Ga1 N1, K atom occupying a Ga lattice site, charge +1, spin 3/2, about Cs symmetry, nucleus: Ga with 4 N at 1.93 to 1.95 Å, 1.95 Å from the atom with the most spin by hybrid DFT (HSE06) (remark: a state with opposed spins is lower; the ground state is unsure) → ⁶⁹Ga quadrupolar coupling constant CQ 20.6 MHz, η 0.01, atomic spin population (Voronoi partitioning) -0.008 electrons, l = 0 projected spin population in the atom's PAW sphere -0.005 electrons, p-orbital spin population in the atom's PAW sphere -0.013 electrons, integrated d spin density inside the atomic PAW sphere 0.007 electrons
β-Ga2O3 (space group No. 12), Ca atom occupying a Ga lattice site complexed with a Be atom occupying a Ga lattice site, charge -1, spin 1/2, on the Ga site with 4 O at a mean 1.84 Å and the Ga site with 6 O at a mean 2.00 Å, about C1 symmetry, nucleus: Ga with 6 O at 1.92 to 2.08 Å, 4.0 Å from the atom with the most spin by DD-PBE0 on HSE06 geometries → ⁶⁹Ga quadrupolar coupling constant CQ 10.5 MHz, atomic spin population (Voronoi partitioning) 0.000 electrons